Calculated properties

* amorphous 1:1:2 indium-gallium-zinc oxide, O atom (bonded to 1 In and 2 Ga; 3.23 Å from the defect) at an O vacancy (charge 0; the missing O was bonded to 1 In and 2 Zn; nearest metals Zn at 1.6 Å, Zn at 1.6 Å, In at 2.1 Å, Zn at 2.8 Å and In at 3.0 Å): DFT (r2SCAN) (remark: such values missed their lab check; a learned potential made the glass) ¹⁷O quadrupole coupling constant (C_Q) 5.71 MHz, quadrupolar asymmetry parameter ηQ 0.43
* the gas-phase ligand exchange VCl4 + SiH2Cl2 → VHCl3 + SiHCl3: PW6B95-D3(BJ)//ωB97X-D3(BJ) (remark: not checked against measurements) enthalpy barrier at 298 K with respect to the free reactants on the doublet potential energy surface 88.2 kJ mol⁻¹
* InGaZnO4 (R3m) with W on 4% of the In sites (4.9×10²⁰ cm⁻³), crystal with Ga and Zn in separate layers, periodic array of neutral dopants, at the undoped r2SCAN lattice, site symmetry 3m, no spin-orbit coupling: TASK on r²SCAN geometries (remark: not checked against measurements; dopant states pin the Fermi level, so the carrier count is an estimate) band centre of the minority-spin W d states in the conduction band above the VBM 6.04 eV, lower edge of the minority-spin W d resonance in the conduction band relative to the valence band maximum 5.76 eV, top of the minority-spin-channel W d band inside the conduction band, referenced to the VBM 6.56 eV, occupancy of the minority-spin W d resonance in the conduction band 0.0 %, W weight of the minority-spin W d level in the CB 34 %
* single Ca atom on S-deficient freestanding monolayer 1T-SnS₂, with a closest pair of S atoms removed from the top and bottom surfaces: rev-vdW-DF2 on r²SCAN+rVV10 geometries (remark: the same calculation in r2SCAN+rVV10 missed its lab check; may not be converged) relative energy of the permeation transition state (reference: isolated atom) -2.36 eV, energy of the penetration transition state referenced to the adatom on the pristine sheet 1.55 eV
* amorphous 1:4:1 indium-gallium-zinc oxide, O atom (bonded to 1 In and 2 Ga; 3.03 Å from the defect) at an O vacancy (charge 0; the missing O was bonded to 1 In, 2 Ga and 1 Zn; nearest metals Ga at 1.5 Å, Zn at 1.8 Å, In at 2.3 Å, Ga at 2.8 Å and Zn at 3.1 Å): DFT (r2SCAN) (remark: not checked against measurements; a learned potential made the glass; with the core hole its sign may differ) initial-state O 1s core-level binding energy shift relative to the O average in the defect-free film -0.47 eV, initial-state O 1s core-level binding energy shift relative to the same atom in the defect-free structure -0.05 eV
* Pca2_1 Hf₀.₅Zr₀.₅O₂ (101) slab in vacuum (4 cation layers), polar along c, Hf and Zr ordered in alternate layers, positive face carrying 1 extra OH⁻ and negative face 1 extra H⁺ per 37 Å²: one-shot HSE06 on r²SCAN+rVV10 orbitals and geometries (remark: not checked against measurements; sensitive to the arrangement of H; the k-mesh can miss a band edge) χ (bulk CBM, P⁺ surface) 1.42 eV, electron affinity χ of the negatively poled surface, referenced to the bulk conduction band minimum 1.58 eV
* the gas-phase ligand exchange SiBr4 + Al(C2H5)3 → SiBr3CH2CH3 + Al(C2H5)2Br: ωB97X-D3(BJ) reaction entropy ΔSr (298 K, 1 bar) 15.0 J/(mol K), zero-point energy correction to the reaction enthalpy 5.8 kJ mol⁻¹
* dimerized Si(100)-(2×1) slab with one Si–NH₂ and one Si–H bond per dimer (all Si–NH₂ on the same side of the row), band of the Si-H stretch of SiH bonded to three Si (one mode per cell) at the reacting site before the step N-H* + Hf(NEtMe)4 → N-Hf(NEtMe)3* + HNEtMe, lateral cell size 1.2 nm²: DFT-PBEsol (remark: not checked against measurements; rough, from few k-points) integrated IR absorption intensity per cell, summed over both in-plane polarisations 38 km/mol
* the reactant complex of the gas-phase protolysis AlH(CH3)2 + (CH3)2NNH2 → Al(CH3N(CH3)NH)(CH3)2 + H2, singlet: PW6B95-D3(BJ)//ωB97X-D3(BJ) (remark: not checked against measurements) enthalpy change from the free reactants at 298 K -115.1 kJ mol⁻¹
* RhF₆ + HN(CH₃)₂ → Rh(N(CH₃)₂)F₅ + HF (protonolysis, gas phase): ωB97M-V//ωB97X-D3(BJ) (remark: this method missed its lab check on transition metals' reaction enthalpies; spin-contaminated) enthalpy of reaction at 298 K -298.9 kJ mol⁻¹, Gibbs free energy of the products relative to the reactants at 100 °C and 1 bar -295.1 kJ mol⁻¹, Gibbs free energy of the products relative to the reactants at 200 °C and 1 bar -294.0 kJ mol⁻¹, Gibbs free energy of the products relative to the reactants at 300 °C and 1 bar -293.2 kJ mol⁻¹, Gibbs free energy of the products relative to the reactants at 400 °C and 1 bar -292.5 kJ mol⁻¹
* A-type lanthanum oxide, Ni incorporated on the La sublattice (NiLa), charge 0, spin 3/2, about C3v symmetry, nucleus: O with 1 Ni at 1.86 Å and 3 La at 2.53 to 2.59 Å, 1.86 Å from the atom with the most spin, mean of 3 alike: hybrid DFT (HSE06) PAW-sphere p spin population of the atom 0.199 electrons
* amorphous oxide of In and Ga in the atomic ratio 3:1, O atom (bonded to 2 In and 2 Ga at 1.88 to 2.38 Å), defect-free, melt-quenched sample 7: DFT (r2SCAN) (remark: such values missed their lab check; a learned potential made the glass) ¹⁷O quadrupole coupling constant (C_Q) 1.76 MHz, quadrupolar asymmetry parameter ηQ 0.58